At the r2SCAN meta-GGA level, neutral nickel on the antimony site (Ni_Sb) (5-fold site) in triclinic Ni3Sn2Sb2 (space group P1) (35-site supercell) shows a DOS within ~0.4 eV of EF of 0.454 states/eV per atom.